According to DFT-HSE06, Zr_Ge in germanium-I (neutral, Zr relaxed off the site) (remark: from a small supercell, whose images affect the defect strongly) has a smallest eigenvalue of the on-site force-constant matrix of Zr of 4.8 eV/Å², a Zr self-force constant in the principal direction of intermediate stiffness of 15.8 eV/Å² and a maximum principal value of the onsite force-constant tensor Φ_ii of the zirconium atom of 15.8 eV/Å².
At the ωB97M-V//ωB97X-D3(BJ) level, the gas-phase dissociation PH2(OiPr)⁺ → PH2⁺ + OiPr (remark: not checked against measurements) shows a ΔE_diss(0 K) of 4.51 eV.
According to rev-vdW-DF2, atomic O adsorbed on Rh(111) precovered with 5.1 O per nm² (1.57 nm² cell) (remark: this method missed its lab check on clean surfaces; the clean surface's cell may differ in width) has a coverage-induced change in adsorption energy from the clean surface (positive if weaker) of 0.53 eV.
According to r²SCAN-D4/SMD//B3LYP-D4, the aqueous oxidation of the Si-Si bond of Si(OH)2F-SiH3 (a cluster model of silicon) by peracetic acid (3 further explicit waters, etchant at 1 mol/L, multistep oxidation) (remark: this method missed its lab check) has a free energy of the pre-reaction complex with respect to the isolated reactants at 25 °C of 9.9 kJ/mol, a free energy of activation from the separated reactants to the first transition state at 25 °C (Si–O bond formation with 2 hydrogen transfers) of 36.1 kJ/mol, a Gibbs free energy change for forming the intermediate adduct from the separated reactants at 25 °C of 30.1 kJ/mol, a Gibbs energy at 25 °C of the second activated complex (formation of Si–O, scission of Si–Si and O–O, transfer of hydrogen) taking the separated reactants as zero of 18.1 kJ/mol and a G_rel of the product complex (25 °C, reference: infinitely separated reactants) of -530.0 kJ/mol.
At the CCSD(T)//ωB97X-D3(BJ) level, the gas-phase dissociative ionization e⁻ + Sn(OtBu) → Sn + OtBu⁺ (rearranged) + 2 e⁻ (remark: not checked against measurements; an atom's spin-orbit lowering may be too small) shows a thermodynamic energy threshold E_thr at 0 K of 9.23 eV.
At the DFT-r2SCAN level, an O atom (bonded to 4 In; 3.56 Å from the defect) at interstitial H (charge +1; as a hydroxyl; nearest metals In at 2.5 Å, In at 2.6 Å, In at 2.8 Å, In at 2.9 Å and In at 2.9 Å) in a-In-Ga-O (cation ratio In:Ga = 3:1) (remark: not checked against measurements; a learned potential made the glass; without the cell's charged background, about 0.2 eV higher per unit of positive charge; with the core hole its sign may differ) shows an initial-state chemical shift of the O 1s binding energy from its mean in the defect-free film of 0.53 eV and a defect-induced initial-state shift in the O 1s binding energy of the same atom of 0.31 eV.
According to TASK on r²SCAN geometries, In-doped ZnO (P63mc, 1.39% of Zn sites substituted, 5.9×10²⁰ cm⁻³) (periodic array of neutral dopants, at the undoped r2SCAN lattice, no spin-orbit coupling) (remark: the same calculation in HSE06 missed its lab check) has a calculated E_g(charged) − E_g(neutral) for the undoped host with as many extra electrons in jellium of -0.029 eV, an increase in the absorption threshold energy on adding the same number of electrons to the undoped host in jellium of 0.857 eV, an electron optical effective mass (undoped host, same electron concentration, jellium background) of 0.397 m_e and a bare plasma energy of the jellium-doped host at the same electron density of 1.43 eV.
According to HSE06 on r²SCAN geometries, a Zn atom (bonded to 3 O; to 4 O without the defect; 3.52 Å from the defect) at an O vacancy holding one H (charge -1; as H on metal; the missing O was bonded to 1 In and 3 Zn; nearest metals Zn at 1.9 Å, Zn at 2.0 Å, Zn at 2.1 Å, In at 2.1 Å and Zn at 3.0 Å) in amorphous In-Zn oxide (In:Zn = 1:3) (remark: such values missed their lab check; a learned potential made the glass; it may ionize in a larger cell; metals trap two of the electrons, and in HSE06 such forms are almost never as stable as charge +1) has a ⁶⁷Zn quadrupole coupling constant (C_Q) of -21.5 MHz.
At the rev-vdW-DF2 on r²SCAN+rVV10 geometries level, the reaction Si-O + HCl → Si-Cl + H-O of one molecule with one Si-O bond in low-k organosilicate glass (SiCOH) with a 2:3 CH3:Si ratio (Si27C18O45H54 supercell) (at one 1.62 Å bond picked as typical, with the attacked Si bonded to 4 O, and the leaving O to 2 Si at an angle of 139° to the bond) (remark: the same calculation in r2SCAN+rVV10 missed its lab check on reaction energies; the glass is a bond-switching model) shows an energy of reaction from the separated gas molecule and glass, negative when energetically favored of 0.39 eV.
According to B2GP-PLYP-D3(BJ)//ωB97X-D3(BJ), the gas-phase dissociative ionization e⁻ + SiCl3(OiPr) → SiCl3 + OiPr⁺ (rearranged) + 2 e⁻ (remark: not checked against measurements) has a thermodynamic energy threshold E_thr at 0 K of 10.73 eV.
According to HISS, Pt_Si in 4H-silicon carbide (on the hexagonal site of Si, net spin 1 μB at charge +1 and 2 μB at charge 0) (remark: the spin is unsure; such values missed their lab check) has a vertical PL energy, conduction band electron captured by the defect at q = +1 of 2.02 eV, a vertical photoionization energy for electron emission from charge state 0 of 2.66 eV, a vertical luminescence energy for valence-band hole capture, initial defect charge 0 of 1.02 eV and an optical ionization energy (vertical) for hole detrapping from charge +1 of 1.66 eV.
According to optB88-vdW//r²SCAN+rVV10, the reaction RuO4 → RuO3* + O* at a full inhibitor layer of N,N-dimethylaniline (bound by PhNMe2 → C8H10N* + ½ H2; 1.9 per nm²), less one molecule per cell, on clean Ru(0001) (1.57 nm² cell) (remark: not checked against measurements; an unconfirmed saddle; its electronic state is in doubt) has a saddle-point energy relative to the isolated reactants of -4.99 eV and an inhibitor-induced shift in transition-state energy (inhibited minus uninhibited surface, each at its best site) of -0.43 eV.
At the HSE06 (relaxed in HSE06) level, the O-site F dopant in amorphous InGaZnO (In/Ga/Zn = 1/4/1) (mean over sites, Fermi level at the conduction band minimum, against ½F2 and ½O2) (remark: a learned potential made the glass; not checked against measurements; some of its traps are shallow in r2SCAN, and may ionise in a larger cell) shows a defect formation energy, q = -1 of 0.48 eV.
According to DFT-r2SCAN, an O atom (bonded to 2 In and 1 Zn; 2.89 Å from the defect) at an O vacancy holding one H (charge -1; as H on metal; the missing O was bonded to 2 In and 1 Ga; nearest metals Ga at 1.6 Å, In at 2.3 Å, Ga at 3.3 Å, In at 3.6 Å and In at 3.7 Å) in a-InGaZnO4 (low density, 4.75 g/cc) (remark: not checked against measurements; a learned potential made the glass; metals trap two of the electrons, and in HSE06 such forms are almost never as stable as charge +1; without the cell's charged background, about 0.2 eV higher per unit of positive charge; with the core hole its sign may differ) has an initial-state chemical shift of the O 1s binding energy from its mean in the defect-free film of -0.02 eV and a defect-induced initial-state shift in the O 1s binding energy of the same atom of 0.21 eV.
At the DFT-HSE06 level, an N dangling bond (backed by two Si) near the interface of Si3N4 on the polar faces of GaN (1.8 Å into the amorphous Si3N4 from interface 2, the N face, (000-1), of GaN against Si3N4, total charge 0, reaction: among the atoms of N• + H2, a step that breaks N-H and N-H and forms N-H) (remark: one path at one site in one model; a more direct path may be much lower; an end point may not be fully relaxed; more than one step, with one saddle converged; the products have a lower arrangement; not checked against measurements) shows an activation energy of the reverse reaction of 0.10 eV.
At the scalar-relativistic PBE0 level, an isolated pair of neutral V and Rh atoms (lowest electronic state found, classical scattering by the repulsive part of the potential, by centre-of-mass energy) (remark: not checked against measurements) shows a transport cross section at 100 eV of 3.64 Å², a transport cross section at 300 eV of 2.36 Å², a transport cross section at 1000 eV of 1.35 Å² and a transport cross section at 3000 eV of 0.704 Å².
At the harmonic transition-state theory on RPBE//rev-vdW-DF2 level, the reaction Ni(CO)4* → Ni(CO)3* + CO* on Al/Ni-terminated NiAl(110) precovered with 4.3 C2H5 per nm² (0.94 nm² cell) (remark: the layer rearranges into a higher form than its reference, and a lower one may exist; may be too fast, as any rise to the separated fragments isn't counted; the reactant is unbound in this method, so this means little) shows a log10 k_fwd (s⁻¹) at 200 °C of -13.9, a log10 k_fwd (s⁻¹) at 300 °C of -9.7 and a log10 k_fwd (s⁻¹) at 400 °C of -6.7.
According to transition-state theory on ωB97M-V//r²SCAN+rVV10, the reaction OH* + FC6H4NH2 → C6H5FN* + H2O on non-crystalline Al2O3 with 7.2 surface OH groups per square nanometer (1.11 nm² cell, gas at 10 Pa) (remark: r2SCAN+rVV10 missed its lab check on sticking probabilities; one patch of a glass that a learned potential made; the slab has a lower form) has an Arrhenius parameter E_a for the rate constant from the adsorbed state at 250 °C of 1.57 eV, a log10 of the forward rate constant from the adsorbed state (s⁻¹) at 250 °C of -2.7, a log10 of the backward rate constant (s⁻¹) at 250 °C of 7.6 and a log10 of the reactive uptake coefficient at 250 °C of -7.6.
At the RPBE//rev-vdW-DF2 level, Cl adatoms on the Si-terminated (011) surface of IrSi (axes b < a < c) (1.57 nm² cell) (remark: not checked against measurements; the surface itself rearranges; may be far too high, as forms that rebuild the surface were set aside) shows an adlayer formation energy per adsorbate at 12.7/nm², with gas-phase Cl2 as the reference state of -0.71 eV and an adlayer formation energy per adsorbate at 13.3/nm², with gas-phase Cl2 as the reference state of -0.61 eV.
According to RPBE on r²SCAN+rVV10 geometries, Rh adatom on a free-standing 1H-WS2 monolayer with a V_S2 column vacancy (top and bottom S of the same column missing) (remark: not checked against measurements) has a barrier to cross the sheet from its landing position of 3.67 eV.
At the ωB97M-V/SMD//B3LYP-D4 level, the hydrolytic cleavage of the Ge–H bond in GeH3-H in liquid water (3 further explicit waters, in pure water, direct path with no adduct) (remark: this method missed its lab check; ωB97M-V's barriers for Ge and SiGe are far above those from measured etch rates) shows a ΔG‡ component at 25 °C from the electronic energy in vacuum of 192.6 kJ/mol, a continuum solvation contribution to the Gibbs energy of activation at 25 °C of -37.2 kJ/mol, a ZPE part of the Gibbs barrier (25 °C) of -4.2 kJ/mol, a thermal enthalpy component of the free energy barrier at 25 °C of -4.1 kJ/mol and an entropy term (-TΔS) of the free energy barrier at 25 °C of 40.8 kJ/mol.
At the r²SCAN on r²SCAN+rVV10 geometries level, the 10-cation-layer free-standing (11-20) slab of hexagonal wurtzite GaN (P63mc) (at -2% biaxial strain, bare) (remark: not checked against measurements) shows a surface energy σ (mean of both faces, relative to the equally strained crystal) of 2.06 J/m^2, an energy relative to the bulk wurtzite (P63mc) phase without strain of 379.4 meV per cation, an energy of the equally strained crystal that it was cut from relative to the bulk wurtzite (P63mc) phase without strain of 26.6 meV per cation and a vacuum-level difference ΔE_vac between the two sides (absolute value) of 0.00 eV.
At the rev-vdW-DF2 on r²SCAN+rVV10 geometries level, Ta adatom on a free-standing 1H-WS2 monolayer with a V_S2 column vacancy (top and bottom S of the same column missing) (remark: the same calculation in r2SCAN+rVV10 missed its lab check) shows an E_b at the lowest-energy site, relative to the free atom (positive = bound) of 5.79 eV, a relative energy of the permeation transition state (reference: isolated atom) of -1.55 eV, an energy of the lowest-energy site referenced to the adatom on the pristine sheet of -3.55 eV and a transition-state energy of through-layer migration, adatom on the pristine layer as reference of 0.69 eV.
According to BEEF-vdW on rev-vdW-DF2 geometries, an ordered monolayer of the carboxylic acid C5H10O2 (R-COOH → RCOO* + ½ H2, R = butyl) on clean Cu(111) (4.55 molecules per nm², 1 per cell) (remark: not checked against measurements) has a reaction energy per molecule relative to the uncoated surface and gas-phase molecules (negative = favorable) of -0.65 eV and a bare-surface work function Φ_0 of 4.97 eV.
At the PBEsol ΔSCF on r²SCAN+rVV10 geometries level, a surface Mo atom (bonded to 10 Mo, and to Cl of the adsorbate; level with the adsorbate-free surface's top heavy atom; one of 6 alike) beside reacted InCl3 (split into In (on Mo) and 3 × Cl (on Mo)) on clean Mo(110) (coverage 0.89 per nm²) (remark: its lab check passed, but had no case like this; other products may be lower) shows a Mo 3d5/2 BE (vs. E_F, one-point calibration to experiment) of 227.72 eV and a ΔBE(Mo 3d5/2) vs. the substrate peak of -0.18 eV.
According to rev-vdW-DF2, the band of the scissor of CH2 bonded to two C (mixed with the antisymmetric deformation of CH3 bonded to O; antisymmetric deformation of CH3 bonded to C; 2 modes per cell) at the reacting site after the step O-H* + Si(nPr)(OMe)3 → O-Si(nPr)(OMe)2* + MeOH on hydroxylated α-cristobalite SiO2(101) (single silanols, 4.9 OH/nm²) (1.6 nm² cell) (remark: not checked against measurements; the product may have lower forms) has an IR band intensity per simulation cell (electric field along the surface normal) of 0.8 km/mol.
At the DFT-r2SCAN level, Au_Hf in m-hafnium oxide (net spin 1 μB at charge 0 and 0 μB at charge -1) (remark: one charge is never the lowest (negative U); the host also self-traps holes; from an extrapolated curve; such barriers missed their lab check, and real ones can be far lower) shows a hole capture barrier E_b (classical, CCD, initial charge state q = -1) of 0.07 eV and an E_b (Marcus), hole capture, q = -1 of 0.10 eV.
According to DFT-HSE06, K_In in zinc-blende indium arsenide (F-43m) (with the pure elements as reservoirs) (remark: not converged with the cell's size; not checked against measurements) has an energy of defect formation with the Fermi level at the gap centre of 2.75 eV, an equilibrium charge state for a mid-gap Fermi level of 0.00 e and a defect formation energy of the 0 charge state for E_F at the valence band edge of 2.75 eV.
According to r²SCAN+rVV10, a free-standing (100)-cut membrane of rutile-structured SnO2 (P42/mnm) comprising 6 cationic layers (2×1 cell, with 1 × (O replaced by 2 Cl) on each face per 30 Å² cell) (remark: the same calculation in HSE06 missed its lab check; the k-mesh can miss a band edge) has an IP (bulk VBM, average of both sides) of 8.72 eV.
At the r²SCAN on HSE06 geometries level, a vacancy of Ge next to a vacancy of Si in zinc-blende SiGe (F-43m) (an ordered alloy, charge -2, spin 1, about Cs symmetry, nucleus: Ge with 3 Si at 2.41 to 2.42 Å, with the most spin, mean of 2 alike) shows a ∫(ρ↑ − ρ↓) dV over the atom's Voronoi cell of 0.290 electrons.
At the rev-vdW-DF2 level, the reaction Ta(N(CH3)2)3* → Ta(N(CH3)2)2* + N(CH3)2* on N-terminated ε-TaN(10-11) (remark: this method puts whole depositions too far uphill) shows a Δ_rE for separately adsorbed species of -0.48 eV.
According to ωB97M-V/SMD//B3LYP-D4, the aqueous cleavage of the Si-N bond of Si(OH)3-N(SiH3)2 (a cluster model of silicon nitride) by two HF (3 further explicit waters, etchant at 1 mol/L, its parts already together, associative path) (remark: this method missed its lab check) has a Gibbs energy of the fourth transition state relative to the separated reactants (Si-N breaks and 2 H transfers, 25 °C) of 47.8 kJ/mol and a G_rel of the product complex (25 °C, reference: infinitely separated reactants) of -15.8 kJ/mol.